Calculations on monoclinic SrCa3Mn4O12 (Pm, #6) with PBE+U yield a largest local magnetic moment (spin contribution) of 3.190 μ_B. With MACE-MPA-0 (machine-learned potential), we obtain for Au4PbSnP4 (Amm2) (-0.75% biaxial strain in the (001) plane) a strain energy per atom of 1.072 meV atom⁻¹ and a mean biaxial stress (tension positive) of -1.079 GPa. Calculations on orthorhombic Pt2GeSi (Pmc21, #26) (biaxial ε∥ = -2%, (001) plane) with DFT (PBE) yield a strain energy per atom of 9.090 meV atom⁻¹ and a mean biaxial stress (tension positive) of -4.484 GPa. With PET-MAD-S 1.6 (machine-learned potential), we obtain for cubic BaTiO3 (Pm-3m) (+1% uniaxial strain along [110]) a lowest optical-branch frequency at the BZ center (negative for an imaginary mode) of -233.3 cm⁻¹. With DFT (PBEsol), we obtain for alpha-germanium monotelluride (R3m, #160) (biaxial ε∥ = +3%, (0001) plane) a cell parameter a of 4.287 Å, a c of 10.18 Å, a ρ_calc of 6.153 g/cm^3, an avg. NN distance rNN of 2.878 Å, a shortest center-to-vertex distance in the Ge coordination polyhedron of 2.878 Å and a longest Ge–X distance (X = first-shell neighbor) of 3.136 Å. Experiment gives unstrained GeTe (rhombohedral, low-temperature, R3m) a density of 6.2 g/cm³ (experimental density). Experiment gives unstrained GeTe (rhombohedrally distorted NaCl type, R3m) a = 4.19, c = 10.6 Å. With PBE+D3(BJ), we obtain for monoclinic CdPTe3 (C2/m, #12) (biaxial ε∥ = -4.5%, (001) plane) a cell volume per atom of 28.0 Å^3/atom. Calculations on rhombohedral Hf2Ti2NbN5 (R3m, #160) (biaxial ε∥ = +0.5%, (0001) plane) with DFT (PBE) yield an out-of-plane strain normal to (0001) of -0.437 %. Calculations on trigonal MoSnTe4 (P3m1, #156) with vdW-DF-cx yield a density of electronic states g(E) within roughly 0.2 eV on either side of the Fermi level of 0.639 states/eV per atom. Calculations on orthorhombic W2Ti2Si3Ge (Pmm2, #25) with BLYP yield a formation enthalpy of -0.05 eV per atom. Calculations on Ge4SSe3 (Pm) with rev-vdW-DF2 yield a harmonic average of the effective mass of holes over crystal directions of 0.468 m_e. With DFT (r2SCAN), we obtain for tetragonal Nb4Ni3P8 (P-4m2, #115) a density of electronic states g(E) within roughly 0.4 eV on either side of the Fermi level of 0.386 states/eV per atom. Calculations on chalcostibite copper antimony disulphide (biaxial ε∥ = +1.6%, (001) plane) with PBE+D3(BJ) yield a conduction-band effective mass of 0.42 m_e.